{"compound": "LuSbO4", "space_group": "P21/c, no. 14", "method": "GGA-PBEsol", "formation energy from the elements [eV/atom]": -2.39}
{"compound": "InRuSc2", "space_group": "P4/mmm, no. 123", "system": "at 1.5 GPa", "method": "HSE", "remark": "without LO-TO splitting", "ω_max(Γ) [1/cm]": 315}
{"compound": "NbTi3Sb2P2", "space_group": "P3m1", "method": "PET-OMat-S (machine-learned potential)", "atomic volume [Å^3/atom]": 18.4}
{"compound": "Cd4S2SeTe", "space_group": "Amm2", "method": "TASK", "directional harmonic mean hole mass ⟨1/m_h*⟩⁻¹ [m_0]": 0.379}
{"compound": "Pt2Al3", "space_group": "P-3m1", "method": "GGA-PBEsol", "atomic volume [Å^3/atom]": 15.9}
{"compound": "CuNiRu", "space_group": "P4mm, no. 99", "method": "vdW-DF-cx", "remark": "doubtful: it includes the strain energy of another functional's geometry", "formation energy from the elements [eV/atom]": 0.23}
{"compound": "GaBaSr2", "space_group": "P4mm, no. 99", "method": "GGA-PBEsol", "atomic volume [Å^3/atom]": 41.2}
{"compound": "Sn3HfSSe7", "space_group": "P3m1, no. 156", "system": "+2.4% biaxial strain in the (0001) plane, other dimensions held", "method": "rVV10", "strain energy per atom [meV atom⁻¹]": 11.37, "average in-plane normal stress (+ tensile, − compressive) [GPa]": 2.728}
{"compound": "ZnCu2Sc3", "space_group": "P4/mmm, no. 123", "method": "HSE", "formation energy from the elements [eV/atom]": -0.32}
{"compound": "Sn2CN4", "space_group": "Aea2, no. 41", "system": "-1.2% uniaxial strain along [001]", "method": "GGA-PBEsol", "strain energy per atom [meV atom⁻¹]": 0.641, "uniaxial stress σ (positive in tension) [GPa]": -0.894}
{"compound": "AlInN2", "space_group": "I-42d, no. 122", "method": "AM05", "atomic volume [Å^3/atom]": 12.7}
{"compound": "SnPbSSe", "space_group": "P2/m, no. 10", "system": "-1.5% uniaxial strain along [100]", "method": "GAM", "remark": "without LO-TO splitting", "ω_max(Γ) [1/cm]": 185}
{"compound": "CdRh", "space_group": "P213, no. 198", "method": "HSE03", "calculated bandgap energy [eV]": 0.00}
{"compound": "Zr3MgN", "space_group": "Pm-3m, no. 221", "method": "r²SCAN", "atomic volume [Å^3/atom]": 18.5}
{"compound": "Al4PAs3", "space_group": "I-42m", "method": "PET-OMAD-S (machine-learned potential)", "elastic stiffness coefficient c44 [GPa]": 49.12, "Poisson's ratio ν_H in the Hill approximation": 0.276, "empirical Vickers hardness estimate [GPa]": 5.640, "aggregate compressional wave velocity V_P [km/s]": 5.963, "aggregate shear-wave velocity V_S [km/s]": 3.317, "θ_D from elastic constants [K]": 391.1}
{"compound": "TaPTe", "space_group": "C2/m, no. 12", "method": "TPSS", "DOS within ~0.4 eV of E_F [states/eV per atom]": 0.434}